Relaxed structures from a DFT study of ScCp3 adsorbed on Al/Sc-terminated Al3Sc(111) precovered with 2.5 (Cp) per nm²

They can include metastable forms and reference structures, such as a clean host or a free molecule. Learned potentials proposed many of the starting structures, and made any amorphous part.

A slab (Al84C25H25Sc28), relaxed in rev-vdW-DF2 with the first 56 atoms held:
162
Lattice="15.3199 0 0 -7.66 13.2674 0 0 0 30" pbc="T T F"
Sc 0 0 6
Al 7.66 0 6
Al 2.736 0.948 6
Al 10.396 0.948 6
Sc 5.471 1.895 6
Al 13.131 1.895 6
Al 0.547 2.843 6
Al 8.207 2.843 6
Al 3.283 3.791 6
Sc 10.943 3.791 6
Al -1.641 4.738 6
Al 6.019 4.738 6
Sc 1.094 5.686 6
Al 8.754 5.686 6
Al -3.83 6.634 6
Al 3.83 6.634 6
Al -1.094 7.581 6
Sc 6.566 7.581 6
Al 1.641 8.529 6
Al 9.301 8.529 6
Sc -3.283 9.477 6
Al 4.377 9.477 6
Al -0.547 10.424 6
Al 7.113 10.424 6
Al -5.471 11.372 6
Sc 2.189 11.372 6
Al -2.736 12.32 6
Al 4.924 12.32 6
Al 6.019 0.316 8.364
Al 13.678 0.316 8.364
Al 1.094 1.264 8.364
Sc 8.754 1.264 8.364
Al 3.83 2.211 8.364
Al 11.49 2.211 8.364
Sc -1.094 3.159 8.364
Al 6.566 3.159 8.364
Al 1.641 4.107 8.364
Al 9.301 4.107 8.364
Sc 4.377 5.054 8.364
Al 12.037 5.054 8.364
Al -0.547 6.002 8.364
Al 7.113 6.002 8.364
Al 2.189 6.95 8.364
Sc 9.848 6.95 8.364
Al -2.736 7.897 8.364
Al 4.924 7.897 8.364
Sc 0 8.845 8.364
Al 7.66 8.845 8.364
Al -4.924 9.793 8.364
Al 2.736 9.793 8.364
Al -2.189 10.74 8.364
Sc 5.471 10.74 8.364
Al 0.547 11.688 8.364
Al 8.207 11.688 8.364
Sc -4.377 12.636 8.364
Al 3.283 12.636 8.364
Sc 12.036 0.63 10.707
Sc 2.185 2.531 10.737
Sc 7.654 4.42 10.723
Sc -2.182 6.329 10.714
Al 0.543 7.31 10.746
Sc 3.289 8.216 10.722
Sc 8.759 10.105 10.687
Sc -1.096 12.012 10.717
Al 4.349 0.6 10.753
Al -0.543 1.573 10.823
Al 7.155 1.571 10.752
Al 9.856 2.548 10.807
Al 4.903 3.507 10.753
Al 12.568 3.488 10.814
Al -0.034 4.4 10.752
Al 2.769 5.362 10.753
Al 10.402 5.35 10.784
Al 5.476 6.327 10.829
Al 8.185 7.27 10.789
Al -4.366 8.227 10.807
Al -1.647 9.172 10.812
Al 6.032 9.156 10.812
Al 1.11 10.12 10.815
Al -3.82 11.046 10.82
Al 3.825 11.066 10.808
Al 6.591 12.017 10.81
Al 1.642 12.935 10.807
Al -6.025 12.955 10.82
Al 10.324 0.977 13.035
Sc 5.46 1.892 13.04
Sc 1.092 5.691 13.04
Al 8.785 5.754 13.038
Al 11.417 6.616 13.033
Al 4.433 9.544 13.05
Al 2.832 0.922 13.121
Al 13.141 1.965 13.075
Al 8.137 2.783 13.144
Al 0.504 2.955 13.113
Al 5.941 4.668 13.14
Al 3.764 6.562 13.137
Al -0.995 7.575 13.117
Al 9.297 8.487 13.055
Al -0.506 10.375 13.055
Al 7.098 10.463 13.105
Al -5.434 11.402 13.086
Al 5.001 12.291 13.072
Al 7.634 0.067 13.155
Al -1.606 4.741 13.188
Al 1.613 8.489 13.177
Al -2.754 12.363 13.185
Al 3.281 3.8 13.291
Sc 0.042 0.079 13.643
Sc 6.523 7.552 13.61
Sc -3.267 9.438 13.602
Sc 2.202 11.397 13.615
Sc 10.894 3.794 13.662
C 0.97 1.264 15.709
H 1.674 2.094 15.687
H -2.812 7.005 15.736
C -3.006 8.074 15.728
H 10.93 0.255 15.835
C -0.445 1.372 15.791
H -0.996 2.309 15.814
C 10.09 2.746 15.834
C 9.579 4.068 15.816
H 8.524 4.329 15.84
C 6.322 6.238 15.788
C 5.248 7.172 15.789
C -4.268 8.72 15.827
H -0.935 8.868 15.803
C -2.001 9.075 15.769
C 3.444 11.303 15.815
C 1.382 12.313 15.845
C 2.781 12.555 15.791
C -6.35 13.158 15.836
H 9.482 1.847 15.868
C 11.504 2.822 15.918
C 10.678 4.962 15.903
H 6.217 5.156 15.852
H 4.191 6.922 15.852
C 7.536 6.97 15.856
H 10.084 8.232 15.901
C 7.219 8.353 15.89
C 5.805 8.475 15.857
C -4.04 10.115 15.918
C -2.636 10.341 15.878
C 2.459 10.28 15.87
C 1.187 10.911 15.894
H 4.52 11.17 15.863
H -5.334 12.778 15.889
H 0.6 13.065 15.929
C 14.343 0.067 15.956
H 12.185 1.982 16.026
C 11.869 4.195 15.963
H 10.614 6.041 15.995
H 8.529 6.545 15.957
H 2.643 9.212 15.972
H 7.931 9.166 16.008
H 5.246 9.397 15.964
H 0.232 10.414 16.023
H -2.143 11.303 16
C 7.769 12.417 15.985
H -2.443 4.582 16.096
H -4.806 10.867 16.073
H 5.638 13.087 16.116
H 7.691 11.347 16.158
